* HfZr₃Hg₂ (P4mm), at the lattice parameters of HfZr₃Pt₂: GGA-PBEsol density of states within about 0.2 eV of the Fermi level 1.014 states/eV per atom
* HfTiN2 (I41/amd): r²SCAN+rVV10 density of states within about 0.2 eV of the Fermi level 0.374 states/eV per atom
* L12 Fe₃Ga, +2% biaxial strain parallel to (001), zero out-of-plane strain: vdW-DF2 magnetic moment 1.75 μB per atom
* Ba₅SrO₂S₄ (C2/m): SevenNet-0 (machine-learned potential) bulk modulus 45 GPa
* B₃As₂Sb (Imm2), +2.4% biaxial strain parallel to (010), zero out-of-plane strain: HSE calculated band gap 1.54 eV
* orthorhombic palladium monosilicide, under uniaxial strain of -1.2% in the [001] direction: GGA-PBEsol density of states within about 0.2 eV of the Fermi level 0.273 states/eV per atom, energy relative to the unstrained cell 0.726 meV/atom, uniaxial stress, positive in tension -1.360 GPa
* Ta₂CdCl₆ (C2/m), at the lattice parameters of V₂CdCl₆: rVV10 (remark: without LO-TO splitting) highest zone-center phonon 303 cm⁻¹
* Ti4Si3C (Pm-3m): RPA@r²SCAN formation energy -0.18 eV per atom
* Hg2Be4S3Se3 (P3m1): GGA-PBEsol lowest optical phonon at the zone centre (negative if imaginary) 24.71 cm⁻¹
* LaPd₂Au (P4/mmm): HSE calculated band gap 0.00 eV
* LaBiAl₂O₆ (I4mm): HSE calculated band gap 4.32 eV
* SnSiGe₂ (R3m), at a pressure of 2 GPa: TM density of states within about 0.2 eV of the Fermi level 0.070 states/eV per atom